First-principles data

When an antimony substitutional on sulfur (Sb_S) (site 5 of 5) in triclinic S5Se3Sn4 (space group #1) (substitution level 1/10) is calculated with PBE+D3(BJ), the ΔE_sub is 1.72 eV.
When a germanium substitutional on arsenic (Ge_As) in zincblende AlAs (substitution level 1/27) is calculated with revPBE (remark: doubtful: it includes the strain energy of another functional's geometry), the ΔE_sub is 1.93 eV.
When a lanthanum substitutional on calcium (La_Ca) in cotunnite-type CaH2 (space group #62) (substitution level 1/8) is calculated with WC (remark: doubtful: it includes the strain energy of another functional's geometry), the ΔE_sub is 0.93 eV.
When a gallium substitutional on magnesium (Ga_Mg) in monoclinic BaMgMnO3 (space group #5) (substitution level 1/6) is calculated with PBE, the ΔE_sub is 3.46 eV.
When a silicon substitutional on aluminum (Si_Al) in rhombohedral AlInO3 (space group #161) (substitution level 1/8) is calculated with PBEsol+D3(BJ) (remark: doubtful: it includes the strain energy of another functional's geometry), the ΔE_sub is 2.04 eV.
We ran PBE on a barium substitutional on lanthanum (Ba_La) in tetragonal LaNbO4 (substitution level 1/4) and found that its ΔE_sub is 4.37 eV.
We ran MACE-MPA-0 (machine-learned potential) on a hydrogen substitutional on oxygen (H_O) (6-fold site) in orthorhombic BaO3Ti (space group #35) (doped at 1 in 18, biaxially strained by +2.4% in the (110) plane) and found that its ΔE_sub is 3.96 eV.
We ran PBEsol on an antimony substitutional on zinc (Sb_Zn) (site 1 of 2) in trigonal CdS2Zn (space group #156) (substitution level 1/8) and found that its ΔE_sub is 3.08 eV.
We ran LDA on a zinc substitutional on aluminum (Zn_Al) (site 4 of 4) in trigonal Al4SSe3 (space group #156) (substitution level 1/16) (remark: doubtful: it includes the strain energy of another functional's geometry) and found that its ΔE_sub is 1.18 eV.
When Cl substituting for S in Mg2SSe (space group I-4m2) (1 in 8) is calculated with revPBE (remark: doubtful: it includes the strain energy of another functional's geometry), the ΔE_sub is 1.63 eV.
When Au substituting for Pd in HfPd2 (space group I4/mmm) (1 in 18) is calculated with revPBE (remark: doubtful: it includes the strain energy of another functional's geometry), the ΔE_sub is 0.03 eV.
We ran PBE on an iodine substitutional on sulfur (I_S) (4-fold site) in tetragonal Co9S8 (space group #139) (substitution level 1/16) and found that its ΔE_sub is 2.49 eV.
We ran PBEsol on a zinc substitutional on aluminum (Zn_Al) (site 2 of 4) in orthorhombic Al4As4InSb (space group #44) (substitution level 1/12) (remark: doubtful: it includes the strain energy of another functional's geometry) and found that its ΔE_sub is 0.94 eV.
We ran PET-OMAD-S (machine-learned potential) on a niobium substitutional on molybdenum (Nb_Mo) in tetragonal MoO6Re (space group #99) (substitution level 1/4) and found that its ΔE_sub is -1.54 eV.
When a chlorine substitutional on sulfur (Cl_S) in rhombohedral STeZn2 (space group #160) (substitution level 1/7) is calculated with r2SCAN (remark: doubtful: it includes the strain energy of another functional's geometry), the ΔE_sub is 1.20 eV.
When P substituting for S (next to 3 Mo) in TaMoS4 (space group P-6m2) (1 in 36) is calculated with r2SCAN (remark: doubtful: it includes the strain energy of another functional's geometry), the ΔE_sub is 1.78 eV.